First-principles data

Within HLE17, magnesium acetylide (P42/mnm) (-1.5% biaxial strain in the (100) plane) is found to have an electron effective mass m* of 0.50 mₑ.

SnPtO4 (P2/m) was studied in r2SCAN, where its bulk modulus B equals 210 GPa.

Within LDA, nickel monosilicide (Pmmn) (+1.12% shear strain between [001] and [010]) is found to have a R(589 nm) of 53.38 %, a refractive index at 589 nm of 3.451, an imaginary part of the refractive index at 589 nm of 3.131, a refractive index at 193 nm of 1.762 and an imaginary part of the refractive index at 193 nm of 2.740. When NiSi (Pnma) is measured, the refractive index is 2.431 (at 590.4 nm, polycrystalline film).

Fe2Rh5Pt (I4/mmm) (-1.5% biaxial strain in the (001) plane) was studied in r2SCAN, where its mean atomic volume equals 13.5 Å3/atom.

Within r2SCAN, SnPb4Se5 (R-3m) is found to have a calculated minimum vertical band gap of 0.422 eV.

Within mBJ, Cs4BiSbO5 (Cm) is found to have a median of the energy distribution of optical transitions of 8.626 eV.

Within OFR2, TiSiC2 (R3m) (remark: doubtful: it includes the strain energy of another functional's geometry) is found to have an E_f of 0.35 eV/atom.

CaTiPb2O6 (F-43m) (on the lattice of CaZrPb2O6) was studied in r2SCAN, where its strong-absorption onset (α = 10 μm⁻¹) equals 2.855 eV, its R(589 nm) equals 22.25 %, its refractive index at 589 nm equals 2.786, its imaginary part of the refractive index at 589 nm equals 0.002, its refractive index at 193 nm equals 1.946 and its imaginary part of the refractive index at 193 nm equals 1.605.

Within PBEsol, Ru3Ge (P63/mmc) is found to have an E_f of 0.11 eV/atom.

AlIn3Ga4P6Sb2 (Pm) was studied in HSE06, where its calculated minimum vertical band gap equals 0.437 eV.

Fe4CoAl2 (R-3m) (at 2 GPa) was studied in EAM (force field), where its mean atomic volume equals 12.3 Å3/atom.

YMn2GeSi (I4mm) was studied in r2SCAN (remark: doubtful), where its E_f equals -0.59 eV/atom.

Within LDA, Sc4Sb2Se9 (Cm) is found to have a hole effective mass mh* harmonically averaged over directions of 0.804 mₑ.

AgAlSiO4 (I-4) was studied in r2SCAN (remark: doubtful), where its hole effective mass mh* harmonically averaged over directions equals 4.759 mₑ.

MoPt2Se5Te (Cm) (+1.5% uniaxial strain along [010], other dimensions held) was studied in PBE0, where its calculated minimum vertical band gap equals 1.045 eV.

Within PBEsol+DMFT, Hf4Fe3Co (P4/mmm) is found to have a largest long-lived d-shell local moment in the paramagnetic state of 0.353 μ_B, a maximum instantaneous local moment of a d shell of 1.656 μ_B and a mass enhancement m*/m of 1.485.

Within HSE06, Cs2Ag2NiPdSe4 (Pmm2) is found to have a mean atomic volume of 29.5 Å3/atom.

Within MS0, In3GaAl2As6 (C222) (remark: doubtful: it includes the strain energy of another functional's geometry) is found to have an E_f of -0.39 eV/atom.

Within SOGGA11, Ruddlesden-Popper strontium orthotitanate (+4.5% shear strain between [110] and [001]) is found to have an E_strain of 5.505 meV per atom and a stress in shear of 2.735 GPa.

Within TASK, La2Te2S (R-3m) (+3% biaxial strain in the (0001) plane, other dimensions held) is found to have an electron effective mass m* of 0.92 mₑ.

Within r2SCAN+D3(BJ), Rb2SiH6 (Fm-3m) is found to have a calculated minimum vertical band gap of 3.056 eV.

Within optPBE-vdW, Sc4O (Cmce) (remark: doubtful: it includes the strain energy of another functional's geometry) is found to have an E_f of -1.23 eV/atom.

Within HSE06, Cs2SnO2 (P-1) is found to have a calculated minimum vertical band gap of 2.307 eV.

Within rev-vdW-DF2, GeS2 (P21/c) is found to have a hole effective mass mh* harmonically averaged over directions of 0.704 mₑ.